First-principles data

Within PBE, ZnMg₃O₄ (space group P4/mmm, no. 123) is found to have a theoretical Eg of 2.6 eV. Within HSE03, Pb2ZrTiO6 (space group Imm2) (+0.75% shear strain between [001] and [010]) is found to have a theoretical Eg of 3.6 eV. Within vdW-DF-cx, Li2NiMn3O8 (space group R3m) (remark: doubtful: the gap is so narrow that the bands may be crossed or inverted) is found to have a theoretical Eg of 0.1 eV. Within HSE06, Si₃Ge₃N₈ (space group R3, no. 146) ([0001] axis strained by +4.5%, remaining dimensions unchanged) is found to have a theoretical Eg of 3.8 eV. Within PBE0, SnZnCu₂S₃Se (space group P1, no. 1) (+3.6% [010] uniaxial strain) is found to have a theoretical Eg of 1.8 eV. Within HSEsol, TiPbO₃ (space group P4mm, no. 99) (under biaxial strain of +3.6% in the (001) plane) (remark: doubtful: the k-points may have missed a band edge, or a crossing of bands) is found to have a theoretical Eg of 2.7 eV. Within PBEsol, wolframite-type ScTaO4 (space group P2/c) is found to have a theoretical Eg of 4.0 eV. Within GW (G0W0@LDA), SnHfS₄ (space group P3m1, no. 156) (under biaxial strain of -2% in the (0001) plane) is found to have a theoretical Eg of 1.9 eV. MnCo2Pt (space group Pmm2) was studied in PBE, where its theoretical Eg equals 0.0 eV. InAl2Sb3 (space group P3m1) (+0.5% uniaxial strain along [0001]) was studied in GW (G0W0@PBE) (remark: doubtful: the step to a band edge, which was taken from another method's bands, may not hold here), where its theoretical Eg equals 1.2 eV. Within revTPSS, Cu₄PtPdCo₂ (space group P4mm, no. 99) is found to have a theoretical Eg of 0.0 eV. A freestanding sheet of Pb₃GeSSe₂Te (uniaxial Δa/a0 = +1.5%, with a the shortest lattice vector) was studied in GLLB-SC, where its theoretical Eg equals 1.7 eV.